We ran LDA on CaMgGe$_3$ (Pmn2$_1$, #31) and found that its ΔH$_f$ is -0.19 eV/atom. We ran LDA on ordered In$_{0.625}$Al$_{0.375}$P$_{0.5}$Sb$_{0.5}$ (R3m, #160) (remark: doubtful: it includes the strain energy of another functional's geometry) and found that its ΔH$_f$ is -0.18 eV/atom. When PdAgN$_2$ (P6$_3$/mmc, #194) is calculated with r2SCAN+rVV10, the ΔH$_f$ is 0.96 eV/atom. When Mg$_2$GaAl$_2$ (P2/m, #10) is calculated with mBEEF, the ΔH$_f$ is -0.04 eV/atom. We ran optB88-vdW on ordered MgS$_{0.25}$Te$_{0.75}$ (Cm, #8) and found that its ΔH$_f$ is -1.13 eV/atom. Measurements on CuTlSe2 (I-42d) find a formation enthalpy of -97.2 kJ/mol (298 K, EMF). When CuTlSe$_2$ (P$\bar{4}$m2, #115) is calculated with PET-OMAD-S (machine-learned potential), the ΔH$_f$ is -0.20 eV/atom. We ran r2SCAN on BaScAgSe$_3$ (Cmcm, #63) and found that its ΔH$_f$ is -1.66 eV/atom. Measurements on AuIn2 (Fm-3m) find a formation enthalpy of -18 kcal/mol (298.15 K). When blue gold (AuIn$_2$) is calculated with r2SCAN, the ΔH$_f$ is -0.31 eV/atom. We ran MACE-MPA-0 (machine-learned potential) on Sc$_3$GaO (Pm$\bar{3}$m, #221) and found that its ΔH$_f$ is -1.58 eV/atom. When Sc$_4$In$_2$AlN$_7$ (R3m, #160) is calculated with BEEF-vdW (remark: doubtful: it includes the strain energy of another functional's geometry), the ΔH$_f$ is -1.08 eV/atom. When Cd2Hg2SeTe3 (P3m1) is calculated with MACE-MPA-0 (machine-learned potential), the ΔH$_f$ is -0.34 eV/atom. When YInN$_2$ (I4$_1$/amd, #141) is calculated with LDA (remark: doubtful: it includes the strain energy of another functional's geometry), the ΔH$_f$ is -1.05 eV/atom.